We ran PBEsol on r2SCAN+rVV10 geometries on CaZrO$_{3}$ crystallized in a perovskite lattice (Pnma (No. 62), unstressed, pseudo-cubic axes ordered a ≤ b ≤ c) (remark: not checked against measurements) and found that its mean Born effective charge of O along a is -2.70 e, its mean Born effective charge of O along b is -2.77 e and its mean Born effective charge of O along c is -2.77 e.
When SrSnO$_{3}$ crystallized in a perovskite lattice (film orientation (110), biaxial strain +2%, space group Pnma (No. 62), pseudocubic frame with a ≤ b) is calculated with PBEsol on r2SCAN+rVV10 geometries (remark: not checked against measurements), the mean Born effective charge of O along a is -2.27 e, the mean Born effective charge of O along b is -2.27 e and the mean Born effective charge of O along c is -2.30 e.
When rutile TiO$_{2}$ codoped with 1 Al_Ti and 1 F_O per 8 f.u. (lowest-energy configuration found, (001) film under -2% biaxial strain, space group Cm, ideal rutile axes with a ≤ b) is calculated with PBEsol on r2SCAN+rVV10 geometries (remark: not checked against measurements), the mean Born effective charge of O along a is -2.92 e, the mean Born effective charge of O along b is -2.92 e, the mean Born effective charge of O along c is -3.35 e, the mean Born effective charge of F along a is -1.63 e, the mean Born effective charge of F along b is -1.63 e and the mean Born effective charge of F along c is -1.68 e.
We ran PBEsol on r2SCAN+rVV10 geometries on La/F co-substituted anatase TiO$_{2}$ with 1 La on the Ti sublattice and 1 F on the O sublattice per 8 f.u. (stress-free Cm phase, most stable arrangement tested, ideal anatase frame with a ≤ b) (remark: not checked against measurements; functionals give different space groups) and found that its mean Born effective charge of O along a is -2.76 e, its mean Born effective charge of O along b is -3.23 e, its mean Born effective charge of O along c is -2.85 e, its mean Born effective charge of F along a is -3.54 e, its mean Born effective charge of F along b is -0.90 e and its mean Born effective charge of F along c is -0.89 e.
When rutile TiO2 with 1 Al for Ti and 1 interstitial H in 8 formula units (lowest arrangement found, (110) film at +2% biaxial strain, space group P1, the ideal rutile cell's axes a ≤ b) is calculated with PBEsol on r2SCAN+rVV10 geometries (remark: not checked against measurements), the mean Born effective charge of O along a is -2.71 e, the mean Born effective charge of O along b is -2.74 e, the mean Born effective charge of O along c is -3.24 e, the mean Born effective charge of H along a is 0.66 e, the mean Born effective charge of H along b is 0.59 e and the mean Born effective charge of H along c is 0.50 e.
When anatase-type TiO$_{2}$ containing 1 oxygen vacancy and 2 Ti-site Lu for every 16 formula units (lowest-energy configuration found, zero stress, space group P1, axes of the ideal anatase cell with a ≤ b) is calculated with PBEsol on r2SCAN+rVV10 geometries (remark: not checked against measurements), the mean Born effective charge of O along a is -3.11 e, the mean Born effective charge of O along b is -2.92 e and the mean Born effective charge of O along c is -2.71 e.